Task: estimate the HSE06 result for GdYO₂S (space group P3m1).
Answer: calculated electronic band gap 4.12 eV

Q: What does r²SCAN+rVV10 shifted to the HSE06 gap give for CaPaTaS6 (space group P-31c)?
A: The zero-frequency electronic refractive index is 2.75, the ion-clamped dielectric constant is 7.55, the refractive index n (λ = 589 nm) is 3.26, the static electronic birefringence is 0.193, the birefringence at 589 nm is 0.241 and the direct absorption onset at α = 1 μm⁻¹ is 2.38 eV.

Task: estimate the r²SCAN + spin-orbit coupling result for MgGe(PO4)2 (space group C2/m).
Answer: VB spin splitting 0.00 meV, valence-band spin-splitting coefficient α 0.00 eV Å, conduction-band spin splitting 0.00 meV and spin-splitting parameter α of the conduction band 0.00 eV Å

Task: estimate the r²SCAN+U result for CsCeMo₂O₈ (cesium cerium molybdenum oxide) (space group P3̄m1).
Answer: net spin moment 0.08 μB/atom

Q: What does r²SCAN+U shifted to the HSE06 gap give for CsLi2CeBr6 (space group R-3)?
A: The zero-frequency electronic refractive index is 1.58, the ion-clamped dielectric constant is 2.51, the refractive index n (λ = 589 nm) is 1.60, the static electronic birefringence is 0.014, the birefringence at 589 nm is 0.015 and the V_d is 51.

Task: estimate the r²SCAN+rVV10 shifted to the HSE06 gap result for Ag₄ZrSe₄ (silver zirconium selenide) (space group I4̄2m).
Answer: ordinary index n_o at 589 nm (E ⊥ c) 2.90 and refractive index n in the crystallographic c direction at λ = 589 nm 2.88

Q: What does r²SCAN give for the Hf-Zr-In compound HfZr₆In (space group P4/mmm)?
A: The mean atomic volume is 22.9 Å³/atom.

Task: estimate the r²SCAN+rVV10 result for C7H8Br2 (space group P-1).
Answer: effective hole mass along a direction tilted 34° from the normal to the b–c plane 1.2 mₑ, hole effective mass along a direction 21° from [101] 5.0 mₑ and effective hole mass at 15 degrees from the direction perpendicular to the a–c plane 15 mₑ